We ran PBEsol on Ag2SrP2 in I4/mmm (constrained to the SrPd2P2 lattice) and found that its calculated energy gap is 0.00 eV.
When Ta2Nb7 in C2/m is calculated with r2SCAN+D3(BJ), the DOS within ~0.4 eV of EF is 1.325 states/eV per atom.
We ran r2SCAN on K2HgSiSe4 in I-42m (+2.4% uniaxial strain along [001], other dimensions held) and found that its strain energy Es is 3.738 meV atom⁻¹ and its σ_uniaxial (tensile > 0) is 1.791 GPa.
When AgRu5W2 in Amm2 is calculated with SCAN, the calculated energy gap is 0.00 eV.
When SnCd3Se4 in I-42m (constrained to the Cd3ZnSe4 lattice) is calculated with HSE06, the calculated lowest direct bandgap is 1.866 eV.
When 2H-TaS2 in P63/mmc (-3% biaxial strain in the (0001) plane) is calculated with rVV10, the DOS within ~0.2 eV of EF is 0.764 states/eV per atom, the strain energy Es is 29.32 meV atom⁻¹ and the mean biaxial stress (tension positive) is -8.365 GPa.
When HfTi3CN2 in Imm2 is calculated with HSE06, the DOS within ~0.2 eV of EF is 0.455 states/eV per atom.
We ran PBEsol on Zn5Se3Te2 in R3m and found that its electron effective mass m* is 0.08 m₀.
We ran PBEsol on GaAg2LuS4 in I-4 and found that its ε(0) is 9.0.
When rubidium dibromoiodide in R-3m is calculated with r2SCAN, the frequency of the lowest Γ-point optical mode (negative values denote imaginary frequencies) is 34.11 cm⁻¹, the relative permittivity εr (electronic contribution, averaged over directions) is 3.547, the static refractive index n(0) averaged over directions is 1.883 and the birefringence n∥ − n⊥ relative to the optic axis is 0.618.
When TiRhAl5 in P4/mmm is calculated with SCAN, the E_form is -0.65 eV per atom.
We ran r2SCAN on Sc2TiAlC in P4/mmm and found that its electron-phonon resistivity at 300 K is 29.7 μΩ-cm.
We ran PBEsol on ZnHgSeTe in R3m and found that its G_Hill is 16.77 GPa, its E_Hill is 45.09 GPa, its single-crystal elastic constant C11 is 70.27 GPa, its single-crystal elastic constant C12 is 34.40 GPa, its single-crystal elastic constant C13 is 34.66 GPa and its single-crystal elastic constant C33 is 88.86 GPa.
When Sn2CdBr6 in C2/m is calculated with rVV10, the E_form is -1.09 eV per atom.
When HgAlSF in P3m1 is calculated with rVV10, the frequency of the lowest Γ-point optical mode (negative values denote imaginary frequencies) is 25.68 cm⁻¹.
When InCdAgSe3 in Cm is calculated with r2SCAN+D3(BJ)-ATM, the volume per atom is 28.0 Å³ per atom.